First-principles data

- GaErO3 (space group P63cm): r2SCAN theoretical density 7.90 g/cc, energy relative to competing phases 23 meV/atom
- Gd6FeBi2 (space group P-62m): r2SCAN theoretical density 8.99 g/cc, energy relative to competing phases -13 meV/atom, E_coh 4.26 eV/atom, total density of states (TDOS) at E_F 0.63 per eV per atom
- double perovskite strontium yttrium tantalate: r2SCAN theoretical density 6.38 g/cc, energy relative to competing phases -45 meV/atom, E_coh 6.74 eV/atom
- ScTe3 (space group P21/m): r2SCAN+rVV10 theoretical density 5.94 g/cc, energy relative to competing phases 99 meV/atom, E_coh 3.73 eV/atom, total density of states (TDOS) at E_F 0.29 per eV per atom
- weberite strontium pyroantimonate: r2SCAN+rVV10 theoretical density 5.92 g/cc, energy relative to competing phases -59 meV/atom, E_coh 5.08 eV/atom
- Hg7Nd2 (space group P-3m1): r2SCAN theoretical density 12.76 g/cc, energy relative to competing phases 41 meV/atom, total density of states (TDOS) at E_F 0.29 per eV per atom
- MoTa3S8 (space group Cm): r2SCAN+rVV10 theoretical density 6.47 g/cc, energy relative to competing phases 7 meV/atom, E_coh 5.79 eV/atom, total density of states (TDOS) at E_F 0.23 per eV per atom
- Al2SiSe (space group I-42d): r2SCAN theoretical density 2.85 g/cc, energy relative to competing phases 71 meV/atom, E_coh 3.96 eV/atom
- FeV2B2 (space group P4/mbm): r2SCAN theoretical density 6.35 g/cc, energy relative to competing phases 51 meV/atom, E_coh 5.96 eV/atom, total density of states (TDOS) at E_F 0.40 per eV per atom
- Ba2Sb2O7 (space group Cmcm): r2SCAN theoretical density 6.31 g/cc, energy relative to competing phases 115 meV/atom, E_coh 4.79 eV/atom, total density of states (TDOS) at E_F 0.15 per eV per atom
- SnRhMg3 (space group Cmcm): PBEsol theoretical density 5.07 g/cc, energy relative to competing phases -1 meV/atom, total density of states (TDOS) at E_F 0.43 per eV per atom
- ordered Mg0.5Zn0.5S (space group I-42d): r2SCAN theoretical density 3.03 g/cc, energy relative to competing phases 27 meV/atom, E_coh 3.58 eV/atom
- Hf3CSb (space group Cmcm): r2SCAN theoretical density 12.36 g/cc, energy relative to competing phases -30 meV/atom, E_coh 6.64 eV/atom, total density of states (TDOS) at E_F 0.40 per eV per atom
- Ba4SbAsO (space group I4mm): r2SCAN+rVV10 theoretical density 5.24 g/cc, energy relative to competing phases -5 meV/atom, E_coh 4.33 eV/atom
- SnCdRb2Te4 (space group I-42m): r2SCAN theoretical density 5.07 g/cc, energy relative to competing phases -26 meV/atom, E_coh 2.67 eV/atom
- Sn2Al2La3 (space group Immm): r2SCAN theoretical density 5.75 g/cc, energy relative to competing phases -5 meV/atom, E_coh 4.41 eV/atom, total density of states (TDOS) at E_F 0.41 per eV per atom